DFT results

B2GP-PLYP-D3(BJ)//ωB97X-D3(BJ) gives the gas-phase ion-pair formation e⁻ + MoO → Mo⁺ + O⁻ + e⁻ (remark: not checked against measurements) a minimum energy thermochemically required for the reaction at 0 K of 11.05 eV.
r2SCAN-D4//ωB97X-D3(BJ) predicts that the gas-phase dissociative ionization e⁻ + AlCl3(PMe3) → AlCl3⁺ + PMe3 + 2 e⁻ (remark: not checked against measurements) has a minimum energy thermochemically required for the reaction at 0 K of 12.76 eV.
ωB97M-V//ωB97X-D3(BJ) gives the gas-phase dissociative ionization e⁻ + COCl2 → CCl2 + O⁺ + 2 e⁻ (remark: not checked against measurements; unsure, as CCSD(T) disagrees) a minimum energy thermochemically required for the reaction at 0 K of 20.96 eV.
ωB97M-V//ωB97X-D3(BJ) gives the gas-phase dissociative ionization e⁻ + Hf(vinyl)Cl3 → HfCl3 + C2H3⁺ + 2 e⁻ (remark: not checked against measurements) a minimum energy thermochemically required for the reaction at 0 K of 12.20 eV.
B2GP-PLYP-D3(BJ)//ωB97X-D3(BJ) predicts that Cl-atom loss on electron ionization of gaseous SiCl3(NH3) (products: SiCl2(NH3)⁺ + Cl + 2 e⁻) (remark: not checked against measurements) has a minimum energy thermochemically required for the reaction at 0 K of 9.95 eV.
PBE0-D3(BJ)//ωB97X-D3(BJ) predicts that the gas-phase dissociative ionization e⁻ + ZrMeF3 → ZrF3⁺ + CH3 + 2 e⁻ (remark: not checked against measurements) has a minimum energy thermochemically required for the reaction at 0 K of 11.00 eV.
ωB97M-V//ωB97X-D3(BJ) predicts that the gas-phase dissociative ionization e⁻ + TaF4(OtBu) → TaF4 + OtBu⁺ (rearranged) + 2 e⁻ (remark: not checked against measurements) has a minimum energy thermochemically required for the reaction at 0 K of 10.60 eV.
r2SCAN-D4//ωB97X-D3(BJ) gives the gas-phase dissociative electron attachment e⁻ + CuH(vtms) → Cu(vtms) + H⁻ (vtms: vinyltrimethylsilane) (remark: not checked against measurements) a minimum energy thermochemically required for the reaction at 0 K of 2.96 eV.
ωB97M-V//ωB97X-D3(BJ) gives the gas-phase ion-pair formation e⁻ + InMe(NMe2)2 → In(NMe2)2⁺ + CH3⁻ + e⁻ (remark: not checked against measurements; a ground state's spin is unsure) a minimum energy thermochemically required for the reaction at 0 K of 9.05 eV.
r2SCAN-D4//ωB97X-D3(BJ) gives the gas-phase ion-pair formation e⁻ + MoCl3(NEtMe) → MoCl3⁻ + NEtMe⁺ (rearranged) + e⁻ (remark: not checked against measurements) a minimum energy thermochemically required for the reaction at 0 K of 5.94 eV.
B2GP-PLYP-D3(BJ)//ωB97X-D3(BJ) predicts that the gas-phase ion-pair process e⁻ + GeH(NH2)2 → GeH(NH2)⁺ + NH2⁻ + e⁻ (remark: not checked against measurements) has a minimum energy thermochemically required for the reaction at 0 K of 9.85 eV.
PBE0-D3(BJ)//ωB97X-D3(BJ) predicts that the appearance of Br⁺ from gaseous GeFBr under electron impact (co-products: GeF + 2 e⁻) (remark: not checked against measurements) has a minimum energy thermochemically required for the reaction at 0 K of 15.39 eV.